DFT results

| crystal | space group | system | theory | remark | result | measured |
|---|---|---|---|---|---|---|
| (1 1 0) AlMoTi2 surface | Fm-3m | 6.7 Å film | PET-OMAD-S (machine-learned potential) | - | surface energy per unit area 2.15 J m-2 | - |
| 4H-tin(IV) sulfide | - | isolated sheet, 1 layer | SevenNet-0 (machine-learned potential) | doubtful: it includes the strain energy of another functional's geometry | heat of formation -0.39 eV/atom | - |
| HfZrSe2Te2 | P-3m1 | In substituting for Hf, 1 in 4 | vdW-DF | doubtful: it includes the strain energy of another functional's geometry | substitution energy 2.59 eV | - |
| Si2CO6 | C2 | neutral H interstitial (H_i), 36-atom cell | HSE06@PBE | doubtful | calculated largest gap near EF 3.606 eV | - |
| (0 1 0) ZnMgO2 surface | Cmmm | 3.9 Å film | DFT-PBEsol | - | workfunction 4.40 eV | - |
| (0 0 1) B1 yttrium mononitride surface | - | 7.4 Å film | DFT-r2SCAN | - | calculated band gap Eg 0.77 eV | bulk YN (Fm-3m): band gap = 1.5 eV |
| AuLi3 | Fm-3m | neutral Li-on-Au antisite defect (Li_Au), 32-atom cell | DFT-PBEsol | - | average outward displacement of the defect's nearest neighbors 0.100 Å; largest host-atom relaxation distance 0.100 Å | - |
| NiCuSe2 | P3m1 | neutral Se-on-Cu antisite defect (Se_Cu) (site 1 of 3), 36-atom cell, from the pure elements | DFT (LDA) | doubtful: it includes the strain energy of another functional's geometry | defect formation enthalpy ΔHf 0.79 eV | - |
| HfZrO4 (HZO) | I4_1/a | (1 1 0) surface plane, 7.1 Å film | DFT-PBEsol | - | mean nearest-neighbour distance 2.008 Å; z_max − z_min of the slab's atomic positions 5.663 Å; minimum atomic pair distance r_min 1.990 Å | - |
| Mo2W5 | C2/m | - | EAM (force field) | - | mean atomic volume 15.9 Å³/atom | - |
| CuSnO2 | Pm | - | WC | - | DOS within ~0.4 eV of EF 0.387 states/eV per atom | - |
| Pb3ZrSn2O9 | Cm | - | DFT-PBEsol | - | a-axis length 10.18 Å; cell parameter along the b axis 5.806 Å; c 7.122 Å; ρ_calc 8.635 g/cm3; mean nearest-neighbour distance 2.109 Å; cell angle beta (conventional cell) 90.49 ° | - |